DFT results

Q: What does rev-vdW-DF2 with HSE06 band edges give for interstitial F in ferroelectric LiTaO3 (R3c) (with the pure elements as reservoirs) (remark: a lower state may be missing; not checked against measurements)?
A: The defect formation energy E^f for a mid-gap Fermi level is -0.48 eV and the equilibrium charge state for a mid-gap Fermi level is -1 e.

Task: estimate the ωB97M-V//PBE0-D3(BJ) result for the gas-phase reaction Al(CH3)2I → Al(CH3)I + CH3 (remark: not checked against measurements).
Answer: reaction enthalpy at 298 K 349.5 kJ mol⁻¹

Q: What does transition-state theory on r2SCAN+rVV10 give for the reaction O-H* + MoCl5 → O-MoCl4* + HCl at a full inhibitor layer of trimethoxy(phenyl)silane (bound by SiPh(OMe)3 + H* → SiC8H11O2* + CH4O; 2.1 per nm²) on amorphous SiO2 with 4.1 OH per nm² (1.45 nm² cell, gas at 10 Pa) (remark: not checked against measurements; an unconfirmed saddle; one patch of a glass that a learned potential made; the slab has a lower form; with estimated vibrations)?
A: The Ea(from adsorbed state, 400 °C) in the Arrhenius rate law is 0.70 eV, the log10 of the first-order pre-exponential factor for reaction of the adsorbed species in s⁻¹ at 400 °C is 11.8, the lg(k/s⁻¹) for the reaction starting from the adsorbed state, 400 °C is 6.5 and the log10 of the reaction probability per surface collision at 400 °C is -6.0.

Task: estimate the r2SCAN on r2SCAN+rVV10 geometries result for a Wulff-shaped particle of tetragonal (P42/nmc) HfO2 (bare, from bulk and surface energies alone) (remark: the same calculation in r2SCAN+rVV10 missed its lab check; rough under about 2 nm).
Answer: equivalent sphere diameter below which it is more stable than the monoclinic (P21/c) phase (at that phase's density) 0.92 nm

Q: What does PBEsol + dilute-defect thermodynamics give for the V_Mo defect in Mo₅Si₃ (I4/mcm) (Wyckoff position of multiplicity 16, site symmetry m..) (remark: the same calculation in r2SCAN missed its lab check on diffusion in compounds)?
A: The Arrhenius formation energy at 300 °C at exact stoichiometry is 1.92 eV, the Arrhenius formation energy at 300 °C in Mo-rich material (0.2 at.% excess Mo) is 2.41 eV and the Arrhenius formation energy at 300 °C in Si-rich material (0.2 at.% excess Si) is 1.40 eV.

Q: What does transition-state theory on rev-vdW-DF2//r2SCAN+rVV10 give for the reaction Mo(CO)6 → Mo(CO)5* + CO at a full inhibitor layer of trichloro(propyl)silane (bound by Si(nPr)Cl3 + H* → SiC3H7Cl2* + HCl; 2.6 per nm²), less one molecule per cell, on a-Si₃N₄ with an areal density of 4.3 per nm² for NH₂ and 4.3 per nm² for NH (supercell area 1.16 nm², p_gas = 10 Pa) (remark: not checked against measurements; its edge-sharing tetrahedra may be unusually reactive; one patch of a glass that a learned potential made; the slab has a lower form; with estimated vibrations)?
A: The log10 of the net rate per site in s⁻¹ at 150 °C, ignoring competing reactions is -19.9, the log10 of the net rate per site in s⁻¹ at 250 °C, ignoring competing reactions is -16.2 and the log10 of the net rate per site in s⁻¹ at 350 °C, ignoring competing reactions is -13.6.

Q: What does harmonic transition-state theory on RPBE//rev-vdW-DF2 give for the elementary step CH₂C(C)CH₂* + O* → CH₂C(C)CH* + OH* on Ru(0001)?
A: The log10 k_fwd (s⁻¹ per site, unit coverages) at 200 °C is -3.8, the log10 k_fwd (s⁻¹ per site, unit coverages) at 300 °C is -0.8, the log10 k_fwd (s⁻¹ per site, unit coverages) at 400 °C is 1.3 and the log10 kb (s⁻¹ per site, unit coverages) at 300 °C is 5.9.

Q: What does optB88-vdW//r2SCAN+rVV10 give for the reaction butanal → butanal* (bound by its C and its O) on amorphous Al2O3 with 7.2 OH per nm² (1.11 nm² cell) (remark: r2SCAN+rVV10 missed its lab check on barriers; includes a surface proton's move; one patch of a glass that a learned potential made; the slab has a lower form)?
A: The activation energy Ea referenced to the adsorbed state is 0.54 eV.

Task: estimate the a mean-field microkinetic model on r2SCAN+rVV10//rev-vdW-DF2 (worse than guessing on published processes) result for thermal ALD of CuAl2 on Al-terminated θ-CuAl2(001) from [CuCl]3, then Al(C2H5)3 (doses: 10 Pa for 2 s then 100 Pa for 10 s, with 5 s purges) (remark: this model missed its lab check; growth from the precursor alone may be false; saturation is unsure, as dense layers rebuild the surface; unlimited, CVD-like growth from an endless supply of gas, off the film's composition; the amount may depend on the film's assumed reach; the co-reactant alone keeps depositing its own metal).
Answer: net growth per cycle (GPC) of Al at 400 °C 48 atoms/nm² and net growth per cycle (GPC) of Cu at 400 °C 46 atoms/nm²

Q: What does ωB97M-V/C-PCM//B3LYP-D4 give for the aqueous cleavage of the Si-N bond of Si(OSiH3)2(NH2)-NHSiH3 (a cluster model of silicon oxynitride) by H3PO4 (3 further explicit waters, etchant at 1 mol/L, associative path) (remark: this method missed its lab check)?
A: The Gibbs free energy of the reactant complex relative to the separated reactants at 25 °C is 9.9 kJ mol⁻¹, the Gibbs energy of activation Δ‡G for TS1 measured from the isolated reactants (formation of the Si-O bond, 25 °C) is 21.3 kJ mol⁻¹, the G(first intermediate, adduct) − G(separated reactants) at 25 °C is -8.3 kJ mol⁻¹, the G(TS2, 2 H transfers) − G(separated reactants) at 25 °C is 27.5 kJ mol⁻¹, the ΔG(separated reactants → adduct Int2) at 25 °C is -12.3 kJ mol⁻¹ and the ΔG‡ for Si-N bond cleavage via TS3 measured from the separated reactants at 25 °C is 4.0 kJ mol⁻¹.

Q: What does DFT-LDA give for a single layer of SnS-type SnTe (+4% equibiaxial strain, uniform 180° polarization switching, no cell relaxation) (remark: not checked against measurements)?
A: The transition barrier between opposite polarization states is 3.87 meV per 4-atom cell.

Task: estimate the HSE06 on r2SCAN+rVV10 geometries result for hexagonal CaSnO₃ with 4H stacking (under stress-free conditions) (remark: not checked against measurements; the 4H hexagonal cell's phonons weren't tested).
Answer: E − E_perovskite 383.0 meV per formula unit